Formula; Space group; Case; Method; Remark; Result
PtRh5; P-62m, hexagonal; fixed Pd5Pt cell; PET-OMat-S (machine-learned potential); -; "C44 31.47 GPa; ν_VRH 0.333; polycrystalline longitudinal sound velocity 4.306 km s⁻¹; polycrystalline shear wave velocity 2.155 km s⁻¹; Debye temperature from elastic constants 289.4 K"
SnMg2Te4; I-42m, tetragonal; -; optPBE-vdW; -; CBM effective mass 0.54 mₑ
NiPt2Nb; I4/mmm, tetragonal; -; HISS; -; lowest zone-center optical phonon frequency (negative if imaginary) 124.2 1/cm
KCsGe2As2; P3m1, trigonal; -; HSE06; -; "calculated Eg (direct) 0.674 eV; hole eff. mass (directional harmonic avg.) 0.280 mₑ"
ordered Ta0.2Nb0.8Ru; P2/m, monoclinic; uniaxial strain ε = +2.4% along [001]; r²SCAN; -; "maximum distance from Ta to its first-shell neighbors 2.654 angstrom; ⟨ε⊥⟩ -0.793 %"
Zr2Fe3Ni; R-3m; -; EAM (force field); not the ground state; mean atomic volume 13.6 Å³ per atom
VAu; P4/mmm; +3% uniaxial strain along [001], other dimensions held; rSCAN; -; "mean density of states in a window of roughly ±0.2 eV centred on EF 1.202 states/eV per atom; average electron speed at the Fermi level 3.531 10⁵ m/s"
C2H4O2SSe; Pc, monoclinic; at p = 3 GPa; r²SCAN+D3(BJ); -; CBM effective mass 0.87 mₑ
ZnSnS2; P-3m1, trigonal; -; PET-OMat-S (machine-learned potential); -; formation enthalpy -0.39 eV atom⁻¹
SiTe2; I4/mcm, tetragonal; at p = 3 GPa; PBEsol; -; mean atomic volume 23.6 Å³ per atom
2H-NbS2; -; -; LDA; -; mean atomic volume 17.6 Å³ per atom
ZnRb2H4; I4/mmm, tetragonal; -; LDA; doubtful: it includes the strain energy of another functional's geometry; formation enthalpy -0.24 eV atom⁻¹
TaLaBa2O6; P21/c, monoclinic; under +6.75% shear between [001] and [010]; r²SCAN; -; calculated energy gap 3.99 eV
InGa2TiP4; P-42m; on the lattice of InGa2AlP4; HLE17; -; magnetic moment per atom 0.12 μB per atom
CoRu7; R-3m, rhombohedral; -; BEEF-vdW; -; "mean density of states in a window of roughly ±0.2 eV centred on EF 1.595 states/eV per atom; spin polarization P close to the Fermi level -11.14 %; largest on-site spin moment 1.619 μ_B"
Ni3Pd2B2; C2/m, monoclinic; -; PET-OMat-S (machine-learned potential); without LO-TO splitting; highest Γ-point phonon frequency 537 1/cm